Computed values

When Cs2AgF5 (P4/mmm) is calculated with HSE12s, the elastic tensor component C44 is 5.22 GPa, the Voigt-Reuss-Hill Poisson ratio ν_VRH is 0.302, the polycrystalline longitudinal elastic wave velocity vl is 2.555 km/s, the aggregate shear-wave velocity VS is 1.362 km/s and the elastic-constant Debye temperature TD is 159.4 K.

We ran HSE06 hybrid DFT on YPbO2Cl (I4mm) (fixed LaPbO2Cl cell) and found that its mean nearest-neighbour distance is 2.480 Å and its mean bond length between the Y site and its 4 nearest neighbours is 2.235 Å.